First-principles data

compound & case & method & remark & result \\
\hline
amorphous SiO2 with 4.1 OH per nm² & reaction O-[C3H9Si]* + Si2Cl6 → O-Si(SiCl3)Cl2* + [C3H9Si]Cl at a full inhibitor layer of (dimethylamino)trimethylsilane (bound by SiMe3(NMe2) + H* → SiC3H9* + C2H7N; 2.8 per nm²), less one molecule per cell,, 1.45 nm² cell, gas at 10 Pa & transition-state theory on HSE06-D3(BJ)//r2SCAN+rVV10 & not checked against measurements; a higher saddle may lie on the way; one patch of a glass that a learned potential made; the slab has a lower form; with estimated vibrations & base-10 logarithm of the per-site net rate in s⁻¹ at 250 °C, assuming no competing reactions -20.2; base-10 logarithm of the per-site net rate in s⁻¹ at 400 °C, assuming no competing reactions -16.0; base-10 logarithm of the per-site net rate in s⁻¹ at 550 °C, assuming no competing reactions -13.3 \\
amorphous Si3N4, surface groups: 4.3 NH2/nm² + 4.3 NH/nm² & reaction [C5H7O2]* + Mo(MeCp)(CO)2(NO) → [C5H7O2]Mo(MeCp)(CO)(NO)* + CO (Mo(MeCp)(CO)2(NO) = dicarbonyl(methylcyclopentadienyl)(nitrosyl)molybdenum) at a full inhibitor layer of acetylacetone (enol) (bound by Hacac + NH2* → C5H7O2* + NH3; 3.4 per nm²), 1.16 nm² cell, gas at 10 Pa & transition-state theory on HSE06-D3(BJ)//r2SCAN+rVV10 & not checked against measurements; from a constrained structure, not a true saddle; its edge-sharing tetrahedra may be unusually reactive; one patch of a glass that a learned potential made; the slab has a lower form; with estimated vibrations & base-10 logarithm of the per-site net rate in s⁻¹ at 150 °C, assuming no competing reactions -16.3; base-10 logarithm of the per-site net rate in s⁻¹ at 250 °C, assuming no competing reactions -13.5; base-10 logarithm of the per-site net rate in s⁻¹ at 350 °C, assuming no competing reactions -11.6 \\
bare Ru(0001) slab & reaction SiMe2(NMe2)2 → SiMe2(NMe2)* + NMe2* (SiMe2(NMe2)2 = bis(dimethylamino)dimethylsilane), 1.01 nm² cell, gas at 10 Pa & transition-state theory on rev-vdW-DF2//r2SCAN+rVV10 & this method missed its lab check on sticking probabilities; the product can fall back, so it assumes a further step that takes 1 s; with estimated vibrations & base-10 logarithm of the per-site net rate in s⁻¹ at 150 °C, assuming no competing reactions 3.3; base-10 logarithm of the per-site net rate in s⁻¹ at 250 °C, assuming no competing reactions 1.4; base-10 logarithm of the per-site net rate in s⁻¹ at 350 °C, assuming no competing reactions -1.6; base-10 logarithm of the per-site net rate in s⁻¹ at 450 °C, assuming no competing reactions -3.8 \\
bare W(110) slab & reaction [C2H5O]* + Mo(PhEt)2 → [C2H5O]Mo(PhEt)* + PhEt (Mo(PhEt)2 = bis(ethylbenzene)molybdenum) at a full inhibitor layer of ethanol (bound by EtOH → C2H5O* + ½ H2; 6.7 per nm²), less one molecule per cell,, 1.48 nm² cell, gas at 10 Pa & transition-state theory on r2SCAN+rVV10 & not checked against measurements; from a constrained structure, not a true saddle; the reference layer relaxed to a lower form; with estimated vibrations & base-10 logarithm of the per-site net rate in s⁻¹ at 150 °C, assuming no competing reactions -29.7; base-10 logarithm of the per-site net rate in s⁻¹ at 250 °C, assuming no competing reactions -24.6; base-10 logarithm of the per-site net rate in s⁻¹ at 350 °C, assuming no competing reactions -21.0 \\
amorphous Al2O3 with 7.2 OH per 100 Å² of surface & reaction O-H* + Ru(tmm)(CO)3 → O-Ru(CO)3(tmm·H)* (Ru(tmm)(CO)3 = tricarbonyl(trimethylenemethane)ruthenium) at a full inhibitor layer of (dimethylamino)trimethylsilane (bound by SiMe3(NMe2) + H* → SiC3H9* + C2H7N; 2.7 per nm²), less one molecule per cell,, 1.11 nm² cell, gas at 10 Pa & transition-state theory on rev-vdW-DF2//r2SCAN+rVV10 & not checked against measurements; one patch of a glass that a learned potential made; the product can fall back, so it assumes a further step that takes 1 s; the slab has a lower form; with estimated vibrations & base-10 logarithm of the per-site net rate in s⁻¹ at 150 °C, assuming no competing reactions -11.8; base-10 logarithm of the per-site net rate in s⁻¹ at 250 °C, assuming no competing reactions -12.2; base-10 logarithm of the per-site net rate in s⁻¹ at 350 °C, assuming no competing reactions -12.5 \\
amorphous HfO2 with 6.7 OH per nm² & reaction [C2H5S]* + HfCp(NMe2)3 → NMe2* + [C2H5S]Hf(C5H5)(NMe2)2 (HfCp(NMe2)3 = (cyclopentadienyl)tris(dimethylamido)hafnium) at a full inhibitor layer of ethanethiol (bound by EtSH + OH* → C2H5S* + H2O; 3.3 per nm²), less one molecule per cell,, 1.19 nm² cell, gas at 10 Pa & transition-state theory on rev-vdW-DF2//r2SCAN+rVV10 & not checked against measurements; a lower path may exist; from a constrained structure, not a true saddle; one patch of a glass that a learned potential made; the products lie above the transition state; the separated products may be too high; with estimated vibrations & base-10 logarithm of the per-site net rate in s⁻¹ at 150 °C, assuming no competing reactions -7.3; base-10 logarithm of the per-site net rate in s⁻¹ at 250 °C, assuming no competing reactions -7.3; base-10 logarithm of the per-site net rate in s⁻¹ at 350 °C, assuming no competing reactions -7.2 \\